Computed values

When tetragonal IrLaP(110) surface in I41md (7.3 Å thick) is calculated with optB88-vdW, the DOS within ~0.2 eV of EF is 0.500 states/eV per atom.

We ran GGA-PBE on orthorhombic PdPtGe2(010) surface in Pmn21 (17.2 Å thick) and found that its DOS within ~0.2 eV of EF is 0.385 states/eV per atom.

We ran optB88-vdW on Ag3In in C2/m (remark: doubtful) and found that its DOS within ~0.2 eV of EF is 0.281 states/eV per atom.

We ran GGA-PBEsol on the (11-20) surface of InAuCuSb in P3m1 (4.3 Å film) and found that its DOS within ~0.2 eV of EF is 0.685 states/eV per atom.

When trigonal VSi3C4(11-20) surface in P3m1 (4.7 Å thick) is calculated with GGA-PBE, the DOS within ~0.2 eV of EF is 0.305 states/eV per atom and the largest single-site spin moment (m_max) is 0.000 μB.

When monoclinic Ag2Mo3(100) surface in C2/m (13.6 Å thick) is calculated with LDA, the DOS within ~0.2 eV of EF is 0.711 states/eV per atom.

We ran r²SCAN on the (110) surface of PbGe in F-43m (11.4 Å film) (remark: doubtful) and found that its DOS within ~0.2 eV of EF is 0.182 states/eV per atom.

When the (110) surface plane of tetrataenite (FeNi) (8.8 Å thick) is calculated with RPBE, the DOS within ~0.2 eV of EF is 0.819 states/eV per atom, the spin polarisation near the Fermi level is -61.86 % and the largest single-site spin moment (m_max) is 3.032 μB.

We ran WC on a (10-10) film of Sr (about 11 Å thick) (remark: doubtful: the average over energy may be far from the value at the Fermi level itself, and can even change the other way) and found that its DOS within ~0.2 eV of EF is 1.495 states/eV per atom.

We ran GGA-PBEsol on tetragonal Cu3Se2(100) surface in P-421m (6.2 Å thick) and found that its DOS within ~0.2 eV of EF is 0.718 states/eV per atom.

We ran LDA on a 2D slab of trigonal ZrTe2 in P-3m1 (2-layer) and found that its DOS within ~0.2 eV of EF is 0.324 states/eV per atom.

We ran GGA-PBEsol on tetragonal Cu2ThSi2(100) surface in P4/nmm (4.1 Å thick) (remark: doubtful) and found that its DOS within ~0.2 eV of EF is 0.658 states/eV per atom.

When a 2D slab of trigonal HfTe2 in P-3m1 (1L nanosheet) is calculated with RPBE, the DOS within ~0.2 eV of EF is 0.283 states/eV per atom.

When tetragonal ordered Si1.5Ge0.5C(100) surface in I-4m2 (8.1 Å thick) is calculated with GGA-PBEsol, the DOS within ~0.2 eV of EF is 0.188 states/eV per atom.

We ran AM05 on tetragonal Ru2TaTi(110) surface in P4/mmm (8.7 Å thick) (remark: doubtful) and found that its DOS within ~0.2 eV of EF is 0.717 states/eV per atom.

When a slab cut parallel to the (11-20) plane of WN (~7 Å thick, outermost W replaced by Ta) is calculated with LDA, the DOS within ~0.2 eV of EF is 0.493 states/eV per atom.

When NaCl-type HfC(110) surface (8.1 Å thick) is calculated with GGA-PBE, the DOS within ~0.2 eV of EF is 0.414 states/eV per atom.

When a (001) film of AuGa (about 13 Å thick, with Zn for the outermost Ga) is calculated with LDA, the DOS within ~0.2 eV of EF is 0.278 states/eV per atom.

We ran r2SCAN+rVV10 on monoclinic Ti5ZrN6(100) surface in C2/m (12.8 Å thick) and found that its DOS within ~0.2 eV of EF is 0.429 states/eV per atom.

When monoclinic PtCoGeSi(100) surface in P21 (8.9 Å thick) is calculated with GGA-PBEsol, the DOS within ~0.2 eV of EF is 0.299 states/eV per atom.

When rock salt NbC(001) surface in Fm-3m (11.1 Å thick) is calculated with GGA-PBE, the DOS within ~0.2 eV of EF is 0.362 states/eV per atom.

When a slab cut parallel to the (11-20) plane of TaN (~10 Å thick, outermost Ta replaced by Mo) is calculated with GGA-PBEsol, the DOS within ~0.2 eV of EF is 0.456 states/eV per atom.

We ran GGA-PBEsol on FeB-type HfSi(100) surface (3.4 Å thick) and found that its DOS within ~0.2 eV of EF is 0.927 states/eV per atom.

We ran r²SCAN on the (110) surface plane of tetra-auricupride (CuAu) (12.0 Å thick) and found that its DOS within ~0.2 eV of EF is 0.320 states/eV per atom.

When AgCuSn in I4/mmm is calculated with GGA-PBE, the DOS within ~0.2 eV of EF is 0.338 states/eV per atom, the modulus of rigidity (Hill average) is 13.69 GPa, the E_VRH is 38.53 GPa, the second-order elastic constant C11 is 96.31 GPa, the second-order elastic constant C12 is 37.65 GPa and the second-order elastic constant C13 is 62.84 GPa.

When tetragonal Al2NiRu(110) surface in P4/mmm (12.6 Å thick) is calculated with GGA-PBE, the DOS within ~0.2 eV of EF is 0.474 states/eV per atom.

We ran GGA-PBE on cubic TiTa(110) surface in Pm-3m (9.3 Å thick) and found that its DOS within ~0.2 eV of EF is 1.687 states/eV per atom.

We ran GGA-PBEsol on tetragonal Ru2NbTi in P4/mmm and found that its DOS within ~0.2 eV of EF is 0.764 states/eV per atom.

When tetragonal Pd2ThSi2(100) surface in I4/mmm (8.4 Å thick) is calculated with GGA-PBEsol, the DOS within ~0.2 eV of EF is 0.705 states/eV per atom.

We ran GGA-PBEsol on cubic Fe3Si(110) surface in Fm-3m (7.8 Å thick) (remark: doubtful) and found that its DOS within ~0.2 eV of EF is 0.894 states/eV per atom and its spin polarisation near the Fermi level is -26.94 %.

When tetragonal ZrTi3CrN5(110) surface in I4mm (4.3 Å thick) is calculated with r²SCAN (remark: doubtful: the result may owe much to the strain of another method's geometry), the DOS within ~0.2 eV of EF is 0.416 states/eV per atom, the spin polarisation near the Fermi level is -13.69 % and the largest single-site spin moment (m_max) is 2.329 μB.

We ran MS2 on tetragonal Hg2Mg(101) surface in I4/mmm (10.5 Å thick) (remark: doubtful) and found that its DOS within ~0.2 eV of EF is 0.342 states/eV per atom.